Computed values

rock-salt NaF, (111)-plane biaxial strain: +2% / PET-OMat-S+D3(BJ) (machine-learned potential) / E_strain: 2.612 meV per atom / mean in-plane stress σ∥ (positive = tensile): 1.686 GPa
rhombohedral ordered Na0.5Li0.5NbSe3 (R3) / HSE03 / computed minimum direct energy gap: 1.046 eV